Simulation summary

Zr<sub>2</sub>Te<sub>3</sub>Se, two-dimensional structure / PBEsol / energy of formation -0.95 eV/atom
(010)-oriented PtPdGe<sub>2</sub> surface [Pmc2<sub>1</sub>, orthorhombic], t<sub>film</sub> = 6.2 Å / AM05 (remark: doubtful: it includes the strain energy of another functional's geometry) / surface energy 1.84 J/m2
W<sub>2</sub>MoN<sub>3</sub> [R32, rhombohedral], neutral B<sub>i</sub>, pure-element reservoirs, 24-atom supercell / PBEsol / defect formation energy 3.51 eV
InAl<sub>3</sub>C<sub>3</sub> [P-6m2, hexagonal], neutral v<sub>C</sub> (4-fold site), pure-element reservoirs, 28-atom supercell / r²SCAN / defect formation energy -0.95 eV
CdAl<sub>2</sub>SnO<sub>6</sub> [P-3m1, trigonal] / HSE03 / theoretical gap between filled and empty levels 0.070 eV
ZrSi2 [Cmcm], neutral Zr vacancy, 54-atom cell / PBEsol / density of states within about 0.4 eV of the Fermi level 0.224 states/eV per atom
Ag<sub>5</sub>Zn<sub>8</sub> [I-43m, cubic] / PBEsol (remark: doubtful: the k-mesh, or the interpolation on it, may be too coarse) / density of states within about 0.4 eV of the Fermi level 0.197 states/eV per atom
Hf3Zr2N5 [C2/m], neutral N interstitial, 30-atom cell, from the pure elements / r²SCAN (remark: doubtful) / defect formation energy 2.39 eV